Calculated properties

Task: estimate the DFT (PBEsol) result for wz-AlN:Ca,Ge with 8.33% Ca and 8.33% Ge as percentages of all cation sites (fully relaxed, single Al40Ca4Ge4N48 SQS) (remark: not checked against measurements).
Answer: lattice constant a 3.165 Å and unit-cell edge c 5.067 Å

Q: What does r2SCAN+rVV10 give for Cl-terminated Si(111) (one Cl per top Si atom) with 5.2 Cl per nm² replaced by F (in-plane supercell area: 1.15 nm2)?
A: The avg. Bader partial charge, added F on 1 Si is -0.87 e and the average F–Si distance for added F with 1 bonded Si neighbours is 1.603 Å.

Task: estimate the CCSD(T)//ωB97X-D3(BJ) result for the gas-phase dissociative electron attachment e⁻ + ScF → Sc + F⁻ (remark: not checked against measurements).
Answer: thermochemical onset at 0 K 2.93 eV

Q: What does DFT (r2SCAN) give for a Ga atom (neighbours O at 1.84, 1.89, 1.95 and 1.97 Å; H at 1.64 Å; nearest metal Ga at 2.94 Å; 1.64 Å from the defect) at interstitial H (charge -1; as H on metal; nearest metals Ga at 1.6 Å, In at 1.8 Å, Ga at 3.3 Å, In at 3.3 Å and In at 3.5 Å) in amorphous In-Ga oxide (In:Ga = 1:1) (remark: not checked against measurements; a learned potential made the glass; usually not the lowest form at this charge; includes a lasting rearrangement of the glass; without the cell's charged background, about 0.2 eV higher per unit of positive charge; with the core hole its sign may differ)?
A: The initial-state chemical shift of the Ga 1s binding energy from its mean in the defect-free film is -0.01 eV and the initial-state contribution to the Ga 1s binding energy shift, referenced to the same atom with no defect present is -0.23 eV.

Task: estimate the ωB97X-D3(BJ) result for gaseous Rh(CO)(NO)⁺ (doublet, cation of: carbonyl(nitrosyl)rhodium).
Answer: interatomic distance d(Rh-C) 1.988 Å, interatomic distance d(Rh-N) 1.865 Å and θ(C–Rh–N) 115 deg

Task: estimate the LC-ωPBE-D3(BJ)/SMD//B3LYP-D4 result for the aqueous cleavage of the Ge-Si bond of Ge(OSiH3)2(SiH3)-SiH3 (a cluster model of SiGe under its native oxide) by OH⁻ (3 further explicit waters, etchant at 1 mol/L, associative path) (remark: this method missed its lab check; rough, as its top isn't a saddle; ωB97M-V's barriers for Ge and SiGe are far above those from measured etch rates).
Answer: effective activation Gibbs energy at 25 °C (maximum rise above the lowest preceding minimum, reactants included) 85.3 kJ mol⁻¹ and log10 of the per-bond transition state theory rate in s⁻¹ at 25 °C in 1 M etchant -2.2

Q: What does r2SCAN+rVV10 give for a shorted capacitor of wurtzite Al0.67Sc0.33N (0001) between Ti-ended TiN(111) electrodes (10 cation planes thick, ordered alloy with zigzag chains of the rarer cation, rock-salt TiN strained to fit the film, abrupt single-domain model) (remark: not checked against measurements; the electrode is strained by up to 5.6%)?
A: The ratio of the out-of-plane polarization in the middle of the film to that of the bulk is 105 %.

Q: What does ωB97M-V without VV10//ωB97X-D3(BJ) give for gaseous Rh(OAc)2 (name: bis(acetato)rhodium)?
A: The dipole moment μ is 0.01 D.